Compound, Symmetry, System, Method, Remark, Result, experiment
TiS2, P-3m1, +2.4% uniaxial strain along [1-100], PBE+D3(BJ), doubtful, density of states N(E) averaged over approximately EF ± 0.2 eV 0.164 states/eV per atom, -
O8 Si3 Ti1, R3m, -, PBEsol, -, lattice constant a 5.380 Å; lattice parameter c 26.95 Å; mass density 1.918 g cm⁻³; average distance from each atom to its closest neighbor 1.630 Å; minimum first-shell coordination distance d_min of Ti 1.770 Å; distance from titanium to the furthest atom in its first coordination sphere 1.812 Å, -
Ca1 Hf1 O8 Ta2, P2, uniaxial [001] strain of -2.4%, optB88-vdW, -, CBM effective mass 1.44 m0, -
KScTi2O6, I-42m, -, PBEsol, -, mass density 4.202 g cm⁻³; average distance from each atom to its closest neighbor 2.040 Å; lattice constant a 5.287 Å; lattice parameter c 7.796 Å; average nearest-neighbor distance at the 12-coordinate Sc site 2.686 Å, -
Al1 N3 Zr4, P63/mmc, -, LDA, -, density of states N(E) averaged over approximately EF ± 0.4 eV 0.272 states/eV per atom, -
ordered Mg0.5Hg0.5F2, Cmmm, biaxially strained by +0.8% in the (100) plane, CHGNet 0.3.0 (machine-learned potential), -, strain energy Es 0.915 meV atom⁻¹; average in-plane stress (σxx + σyy)/2 (tensile > 0) 1.211 GPa, -
NaCl-type lanthanum antimonide, -, -, RPBE, -, density of states N(E) averaged over approximately EF ± 0.2 eV 0.116 states/eV per atom, -
F2 Hf1 I2, Cmmm, -, vdW-DF-C09, -, direction-averaged hole mass mh (harmonic mean) 0.720 m0, -
wurtzite aluminum phosphide, P63mc, -, GW (G0W0 from PBE), -, calculated electronic band gap 2.75 eV, "AlP (zincblende, F-43m): band gap = 2.45 eV (298 K, indirect)"
Mo1 Zn3, Pm-3m, -, rev-vdW-DF2, doubtful, average electron speed at the Fermi level 4.600 10⁵ m/s, -
ordered Si0.25Ge0.75C, P-43m, biaxially strained by +3% in the (111) plane, PBEsol, -, strain energy Es 30.31 meV atom⁻¹; average in-plane stress (σxx + σyy)/2 (tensile > 0) 13.37 GPa, -
Ag1 Na7 Ni5 O10, Cm, -, PBE+U, -, "calculated k-mesh bandgap (can be wider than the actual bandgap, values under 0.1 eV given as 0) 0.52 eV", -
boron nitride (BN), Fmm2, biaxially strained by +4.5% in the (010) plane, rev-vdW-DF2, -, lattice constant a 2.627 Å; b-axis length 6.609 Å; lattice parameter c 4.543 Å; mass density 2.090 g cm⁻³; average distance from each atom to its closest neighbor 1.515 Å; minimum first-shell coordination distance d_min of N 1.515 Å, "unstrained BN (cubic, F-43m): density = 3.48 g/cm³ (theoretical full density)"
GaAlP2, P3m1, -, PBEsol, -, lowest zone-centre optic mode frequency (negative when imaginary) 65.67 1/cm, -
ordered Mg0.5Cd0.25Zn0.25O, Pm, -, MACE-MPA-0 (machine-learned potential), -, volume per atom 13.3 A^3/atom, -
CuInW2O8, P2, on the lattice of CuGaW2O8, PBE+U, -, calculated electronic band gap 0.96 eV, -